Computed values

Formula	Case	Functional	Remark	ΔBE(Ta 4f7/2) vs. the substrate peak [eV]
distorted cubic TaN(100) without adsorbates	surface Ta atom (bonded to 5 N, and to C of the adsorbate; 0.6 Å below the adsorbate-free surface's top heavy atom) beside intact adsorbed Pt(MeCp)Me3, θ = 0.65 nm⁻²	RPBE ΔSCF on r2SCAN+rVV10 geometries	its lab check passed, but had no case like this; the thin slab distorts; the surface is metastable, as it has a lower form; partly dissociated, with a bond stretched by over 18%; the slab is probably too thin, so it may be 0.4 eV off	-0.10